Simulation summary

Within HSE06, tetragonal La2MoO6 [I-42m] is found to have a high-frequency relative permittivity of 3.65, an optical refractive index of 1.91, a birefringence of 0.003, a reflectance in the transparent region below the gap of 0.098 and an electronic polarizability of 16.7 Å³ per formula unit.

Within r2SCAN, orthorhombic Gd2SnS5 [Pbam] (temp. 600 K) is found to have a percentage ratio of third-order to harmonic forces under classical thermal sampling of 24, a percentage share of four-phonon interactions in the scattering of heat-conducting phonons of 9 and a coherences' conductivity κ_C as a percentage of total lattice thermal conductivity of 15.

The tellurium 3d core state in rhombohedral Te2Se [R3m] (reference: NiTe2, in space group 164) was studied in r2SCAN, where its VBM-referenced binding energy (BE) equals 573.10 eV, its core-level binding energy shift equals 0.48 eV, its initial-state contribution to the core-level shift equals 0.15 eV and its screening contribution to ΔE_B equals 0.33 eV.

Electrons in Sr4BiSbO [I4mm] was studied in r2SCAN+SOC, where its Seebeck coefficient at 900 K and a carrier concentration of 1e+18 cm⁻³ equals -501 μV K⁻¹, its Seebeck coefficient at 900 K and a carrier concentration of 1e+19 cm⁻³ equals -316 μV K⁻¹ and its Seebeck coefficient at 900 K and a carrier concentration of 1e+20 cm⁻³ equals -155 μV K⁻¹.